Calculated properties

Compound	Space group	System	Method	Enthalpy of formation [eV/atom]	lab value
zinc telluride ZnTe	R3m	-	HSE06+D3	-0.53	ZnTe (F-43m): formation enthalpy -28.1 kcal/mol (298 K)
cadmium beryllium telluride Cd2BeTe3	P31	-	r²SCAN+rVV10	-0.47	-
NaLiGe2	I-42d	no spin	r2SCAN	-0.17	-
indium titanium nitride InTiN2	P3	-	r2SCAN	-0.94	-
Ir2VO7	Pna21	-	r²SCAN+rVV10	-1.40	-
Li2Zn3P2H2	R-3m	-	r2SCAN	-0.30	-
intermetallic CoNi2Cu2	R-3m	-	r2SCAN	0.01	-
K2P	R-3m	-	r²SCAN+rVV10	-0.41	-
YMg3N3	R-3m	-	r2SCAN	-1.17	-
zirconium iron silicide Zr2Fe3Si	P63/mmc	-	PBEsol	-0.58	-
lithium molybdenum telluride Li2MoTe3	Cm	-	r2SCAN	-0.57	-
Cs4GeO3(NH2)2	P21/c	-	r2SCAN	-1.07	-
GaTaO2	Cmcm	-	r2SCAN	-2.16	-
intermetallic BaAlSn3	P-3	-	r2SCAN	-0.33	-
yttrium germanide Y2Ge	Cmcm	-	r2SCAN	-0.76	-
stibiocolumbite (NbSbO4)	-	-	HSE06	-2.15	-
manganese iron hafnium nitride MnFeHfN3	Imm2	-	r2SCAN	-0.85	-
Ba3CeNi2O9	P63/mmc	-	HSE06	-2.21	-
iron aluminum germanide Fe2Al5Ge3	R-3m	-	r2SCAN	0.03	-
delafossite CuFeO2	R-3m	-	r²SCAN+U	-1.27	formation enthalpy -127.3 kcal/mol, or -1.38 eV/atom (single crystal, 298 K)
Sc2Mo3Si4	Pnma	-	r2SCAN	-0.74	-
Ga2GeO5	P-1	ISPIN = 1	r2SCAN	-1.87	-
intermetallic YMn2Ga2	I4/mmm	-	r2SCAN	-0.49	-
ThNI	Pmmn	-	vdW-DF-cx	-1.69	-
NiTeO4	P21/c	-	HSE06	-1.14	-
intermetallic Y6Mn3Ni7Ga2	C2/m	-	r2SCAN	-0.34	-
platinum tungsten oxide Pt2WO5	Pm	-	r2SCAN	-1.33	-
InGe3N3	P21/c	-	r2SCAN	0.05	-
RbBaLuTeO6	F-43m	-	r2SCAN	-2.50	-
intermetallic MgRh3	Imm2	-	r2SCAN	-0.27	-
cobalt gold oxide CoAuO2	P63/mmc	-	r2SCAN	-0.93	-
hafnium manganese boride HfMn2B4	Immm	-	r2SCAN	-0.63	-